Within GGA-PBEsol, rutile TiO2 with 2 Er for Ti and 1 O vacancy in 8 formula units (lowest arrangement found, stress-free, space group Imm2, the ideal rutile cell's axes a ≤ b) (remark: not checked against measurements; undoped rutile TiO2 comes out much too soft; includes local shifts around the defects) is found to have a mean Ti polar displacement along the a axis of 0.079 Å, a site-averaged Ti polar displacement δ_b of 0.079 Å, a polar displacement parallel to c averaged over titanium sites of 0.000 Å and an ionic contribution to the polarization based on formal charges of 10.1 μC cm⁻².
perovskite SrTiO3 with 7 Ca for Sr in 8 formula units (one quasi-random cell, stress-free, space group Pm, pseudocubic axes a ≤ b ≤ c) was studied in LDA (remark: not checked against measurements; functionals disagree on how polar it is; omits the quantum motion that keeps real SrTiO3 non-polar; includes local shifts around the defects), where its mean Ti polar displacement along the a axis equals 0.000 Å, its site-averaged Ti polar displacement δ_b equals 0.007 Å and its polar displacement parallel to c averaged over titanium sites equals 0.015 Å.